Calculations on In4AsP3 (P-43m) with PET-MAD-S 1.6 (machine-learned potential) yield a HV (empirical estimate) of 4.258 GPa, a polycrystalline longitudinal sound velocity of 4.500 km s⁻¹, a speed of sound (shear waves, polycrystal) of 2.391 km s⁻¹ and a ΘD (elastic) of 267.2 K.
Calculations on Ga3BP4 (P-43m) with PBEsol yield a HV (empirical estimate) of 9.779 GPa, a polycrystalline longitudinal sound velocity of 6.782 km s⁻¹, a speed of sound (shear waves, polycrystal) of 4.004 km s⁻¹ and a ΘD (elastic) of 507.1 K.
With LDA, we obtain for Ge7C (P-43m) a HV (empirical estimate) of 8.039 GPa, a polycrystalline longitudinal sound velocity of 5.344 km s⁻¹, a speed of sound (shear waves, polycrystal) of 3.081 km s⁻¹ and a ΘD (elastic) of 380.0 K.
With r2SCAN, we obtain for SnSi7Ge8 (F-43m) a HV (empirical estimate) of 8.867 GPa, a polycrystalline longitudinal sound velocity of 6.125 km s⁻¹, a speed of sound (shear waves, polycrystal) of 3.740 km s⁻¹ and a ΘD (elastic) of 437.8 K.